| crystal | symmetry | method | result |
|---|---|---|---|
| Al2Ti5Sb | #140 | r2SCAN | electric field gradient V_zz at Al -0.88 ×10²¹ V/m²; Al quadrupolar asymmetry parameter η_Q 0.09; Al quadrupolar coupling constant C_Q (absolute value) 3.13 MHz; maximum aluminum nuclear quadrupole resonance (NQR) frequency 0.938 MHz; electric field gradient V_zz at Sb 1.98 ×10²¹ V/m²; Sb quadrupolar asymmetry parameter η_Q 0.16 |
| RbSb2Cl7 | P-1 | r2SCAN+rVV10 | DOS effective mass m_d* of the conduction band 1.6 m_e; N_c at 300 K 5.3e+19 per cm³; splitting between the lowest and second-lowest conduction bands 0.23 eV; effective hole mass 5.1 m_e; hole density-of-states effective mass 5.0 m_e; valence-band effective DOS at 300 K 2.8e+20 per cm³ |
| ZnZr2Mg2 | #139 | r2SCAN | logarithmic volume derivative of the magnetic moment 8.31; incompressibility K 68.3 GPa |
| SnAu2Tb2 | #127 | r2SCAN | ρλ along the worst axis 35.0 ×10⁻¹⁶ Ω m² |
| Rb3GeSe3 | #12 | HSE06 | calculated electronic band gap 2.72 eV |
| RuZn3Rb2F12 | #166 | r2SCAN | spontaneous magnetization 0.082 T |
| SnIr5Zr2 | #55 | r2SCAN | 450 nm reflectance 57 %; 550 nm reflectance 56 %; 633 nm reflectance 54 %; 650 nm reflectance 53 % |
| Sc8As4Se3 | C2/m | r2SCAN | elastic constant C44 43.1 GPa; elastic constant C55 42.4 GPa; elastic constant C66 40.9 GPa; elastic constant C15 0.9 GPa; elastic constant C25 0.7 GPa; elastic constant C35 1.0 GPa |
| GaLi3K2O4 | #14 | r2SCAN | mean Bader effective charge Q_B of K 0.81 e; mean Bader effective charge Q_B of Li 0.88 e; mean Bader effective charge Q_B of Ga 1.78 e; mean Bader effective charge Q_B of O -1.51 e |
| C18H14N8 | #2 | r2SCAN+rVV10 | ΔE_f 0.11 eV per atom |
| In3PdSr3Ge2 | #189 | r2SCAN | Re ε_r at 633 nm wavelength -2.9; imaginary part of the relative permittivity at 633 nm 26 |
| FeCoCdF6 | #102 | r2SCAN+U | volume 13.0 A^3/atom |